First-principles data

Crystal; Symmetry; Theory; ΔE_mix vs. Pnma CuBiS2 and Pnma CuSbS2 [meV/atom]
Cu4BiSb3S8; Pm; GGA-PBEsol; 0.943